First-principles data

Within derived from HSE06, and from the study of doping limits (r2SCAN+rVV10, against HSE06's band edges), MgZnGa$_{2}$Al$_{2}$Te$_{2}$Se$_{6}$ (C2, No. 5) is found to have a span between the two doping limits of 0.47 eV.
Within hybrid DFT (HSE06), SrMn3InAl7Te16 (P1) is found to have a calculated band gap of 1.9 eV.
A (110) slab of Rb$_{3}$GdSc$_{2}$O$_{6}$ (I$\bar{4}$2d, No. 122) was studied in DFT (r2SCAN) (remark: perhaps lowered by a distortion), where its surface energy equals 0.9 J/m2.
A (331) slab of Pt$_{7}$Zn (Fm$\bar{3}$m, No. 225) was studied in DFT (r2SCAN), where its surface energy equals 1.9 J/m2.